Calculated properties

A free-standing 2D crystal of monoclinic AgAlCl4 (space group C2/m) (1-layer) was studied in HSE06@PBE, where its computed E_g equals 4.8 eV.